According to DFT-HSE06, a substitutional titanium impurity at the indium site in ordered In0.25Al0.75P in P-43m (an ordered alloy) (remark: this method missed its lab check on levels) has a ZPL of the conduction-band-to-defect transition (initial charge state +1) of 1.52 eV, a reorganization energy for electron capture by the q = +1 defect of 0.21 eV, a mean energy of the phonons coupled to electron capture by a center of charge +1 of 46 meV, a lower limit on the Huang–Rhys factor for electron capture by a center of charge +1 of 4.5, a classical electron capture barrier for charge state +1 of 2.07 eV and a photoluminescence peak energy for radiative recombination of a conduction-band electron with the defect in charge state +1 of 1.31 eV.
According to r²SCAN with HSE06 band edges, the tantalum interstitial in HfSiO4 (hafnium silicate) in I4_1/amd (remark: a lower state may be missing; an unsure finite-size correction) has a ZPL energy for hole capture by the +2 charge state of 3.79 eV, a lattice relaxation energy for hole capture by the +2 charge state of 1.18 eV, an average phonon energy for hole capture in charge state +2 of 66 meV, a classical NMP hole-capture barrier (initial charge state +2) of 1.44 eV and a luminescence band width at 300 K for capture of a hole by the defect with charge +2 of 0.71 eV.